DFT results

ordered Ga0.2Al0.8P [R3m], (11-20) facet, 7.8 Å film | PBE | electron affinity: 4.30 eV
Li3As (trilithium arsenide) [Pm-3m], (111) facet, 4.5 Å film | PBEsol | electron affinity: 4.12 eV
monoclinic AlGaO3 [C2/m], (100) facet, 11.8 Å film | PBE | electron affinity: 3.80 eV
Mo3Se5S, sheet | PBE (remark: doubtful) | electron affinity: 4.02 eV
alpha-cristobalite germanium(IV) oxide, (001) facet, 7.2 Å film | HSE06@PBE | electron affinity: 5.61 eV
ordered In0.5Ga0.5P0.5As0.5 [R3m], (11-20) facet, 4.1 Å film | LDA | electron affinity: 3.78 eV
BaCd2P2 [P-3m1], (11-20) facet, 4.5 Å film | r2SCAN | electron affinity: 2.69 eV
ordered In0.5Ga0.5S0.5Se0.5 [R3m], sheet, 1 layer | PBE+D3(BJ) (remark: doubtful) | electron affinity: 4.47 eV